Simulation summary

DFT-PBE gives the orthorhombic TiCr$_2$Si$_6$ (0 0 1) surface (C222, No. 21) (6.3 Å slab) (remark: doubtful) a calculated E$_{gap}$ of 0.00 eV.
GLLB-SC predicts that monoclinic InAlPAs (Pm, No. 6) has a calculated min. direct gap of 1.950 eV.
DFT-PBEsol predicts that a neutral vacancy on the aluminum sublattice (site 2 of 6) in monoclinic Al$_2$PAs (Pm, No. 6) (cell size N$_{atoms}$ = 24) (remark: doubtful: the moment doesn't fit the electron count, so bands are partly filled on this k-mesh) has a calculated largest E$_g$ near the Fermi energy of 0.859 eV and a calculated HOMO-LUMO gap of 0.000 eV.
PBEsol+D3(BJ) predicts that the (11-20) surface of BeZn2SSe2 (P3m1) (3.8 Å film) has an ionisation energy of 6.19 eV.
DFT-PBE predicts that the tetragonal KLaTi$_2$O$_6$ (1 0 0) surface (I-42m, No. 121) (5.5 Å slab) has an average nearest-neighbour interatomic distance of 1.989 angstrom, a separation of the film's two opposite outermost atomic planes of 4.636 angstrom and a shortest interatomic distance of 1.783 angstrom.
DFT-PBE gives the (11-20) surface of hexagonal MnCoGe (P63/mmc) (6.1 Å film) a work function φ of 4.65 eV.
DFT-PBE gives fluorite-type CoSi$_2$ (remark: doubtful: it includes the strain energy of another functional's geometry) an E$_{form}$ of -0.38 eV atom⁻¹. Experiment gives it a formation enthalpy of -102.9 kJ/mol.
DFT-PBE gives the tetragonal MgNb$_2$O$_6$ (1 0 0) surface (P-42$_1$m, No. 113) (7.1 Å slab) a surface energy σ of 0.83 J/m2.
DFT (r2SCAN) gives the cubic VCoSi (1 1 0) surface (F-43m, No. 216) (5.7 Å slab) a surface energy σ of 2.96 J/m2.
PET-OMAD-S (machine-learned potential) gives Nb2Cd3SbP3 (R3m) (remark: doubtful: the cell and its end members may not have kept one structure) an energy relative to the composition-weighted average of Nb$_2$Cd$_3$P$_4$ and Nb$_2$Cd$_3$Sb$_4$ in their P-43m forms of -20.55 meV/atom.
PET-OMAD-S (machine-learned potential) gives the (110) surface of HgLi3 (Fm-3m) (6.9 Å film) a surface energy σ of 0.59 J/m2.
DFT-PBEsol predicts that the orthorhombic ZrTi$_2$N$_3$ (0 1 0) surface (Immm, No. 71) (8.8 Å slab) has an electronic density of states near the Fermi level (within about 0.2 eV) of 0.467 states/eV per atom.
DFT (LDA) predicts that the cubic Mg$_2$Sn (1 1 0) surface (7.1 Å slab) has a calculated E$_{gap}$ of 0.00 eV. When bulk Mg2Sn (antifluorite, Fm-3m) is measured, the band gap is 0.21 eV (298 K).
DFT-PBEsol gives the monoclinic ZrTiSi$_2$ (0 1 0) surface (P2$_1$/m, No. 11) (7.4 Å slab) an electronic density of states near the Fermi level (within about 0.2 eV) of 0.586 states/eV per atom.
GW (G0W0@PBE) gives monoclinic Ge$_3$SiO$_8$ (P2/m, No. 10) a calculated E$_{gap}$ of 4.33 eV.
DFT-PBEsol predicts that rhombohedral Sc$_4$Al$_3$GaO$_{12}$ (R3, No. 146) (remark: doubtful: the cell and its end members may not have kept one structure) has an energy relative to the composition-weighted average of ScGaO$_3$ and ScAlO$_3$ in their R32 forms of -0.047 meV/atom.